First-principles data

| formula | case | functional | remark | result |
|---|---|---|---|---|
| Σ5 (310)[001] symmetric tilt coincidence-site-lattice boundary in CsCl-type RuAl with Mg occupying the Al site | solute at the most compressed Al site of the GB, 1 atom per 0.84 nm² | r2SCAN | not checked against measurements | segregation energy relative to a substitutional site in bulk RuAl (negative = favorable segregation) -0.03 eV |
| Co occupying Al sites at the coincidence-lattice interface of RuAl(110) against Ti-terminated TiN(111) | substitution at the most open Al site, coverage one solute per 1.64 nm², 13 and 21 surface cells matched, relative rotation 11.3°, TiN strained 1.7% and -1.2% | r2SCAN | not checked against measurements; an idealized interface, with no sites tried inside the TiN | segregation energy relative to a substitutional site in bulk RuAl (negative = favorable segregation) -0.13 eV |
| Mn substituting for Ru at the metastable form of the coincidence interface of RuAl(110) with O-terminated α-quartz SiO2(0001) | A = 1.26 nm² per solute, coincidence lattice of 10:6 surface meshes, azimuthal rotation 0°, SiO2 strained by 1.1% and -1% | PBEsol | not checked against measurements; an idealized interface, with no sites tried inside the SiO2; the partner has distorted; the clean interface may be only metastable; the interface was relaxed in a higher electronic state | solute segregation energy to the energetically preferred site from a substitutional site in bulk RuAl (negative if bound) -1.49 eV |